HSE06 with spin-orbit coupling run on KNa3Li2Sb2 (R-3m, rhombohedral) finished: difference between the direct and fundamental band gaps (HSE06+SOC) = 0.00 eV, Eg(HSE06) − Eg(HSE06+SOC) = 0.20 eV